Simulation summary

Crystal & Case & Method & Remark & Stable charge state q at E$_{F}$ = E$_{V}$ (GaN) [e] & Equilibrium charge state with E$_{F}$ at the conduction band edge of GaN [e] \\
\hline
an N vacancy with added H near the interface of Al2O3 on GaN(0001) & 0.9 Å into the GaN from interface 2, the N face, (000-1), of GaN against Al2O3 & TASK & one site in one model; shallow levels aren't counted; the passivant doesn't stay bonded at the defect & 4 & 0.00 \\